SiN2 (Pa-3), +2% uniaxial strain along [111] by LDA => lowest zone-center optical phonon frequency (negative if imaginary) 403.4 cm^-1, ⟨ε_∞⟩ 5.518, isotropically averaged refractive index n(λ → ∞) 2.349, birefringence (n_e − n_o) 0.029
Au2 Br5 I3 Tl2 (P1), +1.5% (001) biaxial strain by r2SCAN+rVV10 => lowest zone-center optical phonon frequency (negative if imaginary) 24.32 cm^-1
CaWO4 (I41/a) by DD-RSH-CAM => calculated E_g 7.50 eV
Cd3HgSe2Te2 (P3m1) by r2SCAN (remark: doubtful: the gap is so narrow that the bands may be inverted) => hole conductivity effective mass (directional harmonic mean) 0.122 m_0